Simulation summary

GFN1-xTB (tight binding) predicts that ordered AlP₀.₇₅Sb₀.₂₅ (space group Amm2, orthorhombic) (uniaxial [100] strain of -3.6%, laterally clamped) has a strain energy of 12.21 meV/atom and a uniaxial stress σ (positive in tension) of -5.111 GPa. HSE06 hybrid DFT gives MnCo₂Al (space group Fm-3m, cubic) ((001) biaxial strain, ε = +0.8%) (remark: doubtful) a strain energy of 0.270 meV/atom and an avg. in-plane stress (+ = tension) of 0.923 GPa. MACE-MPA-0 (machine-learned potential) gives Sr4Ti3O10 (space group I4/mmm) (-1.6% biaxial strain in the (110) plane) a strain energy of 6.398 meV/atom and an avg. in-plane stress (+ = tension) of -5.067 GPa. WC predicts that zinc-blende GaN (space group F-43m) (-2.4% biaxial strain in the (001) plane, other dimensions held) has a strain energy of 20.85 meV/atom and an avg. in-plane stress (+ = tension) of -11.76 GPa.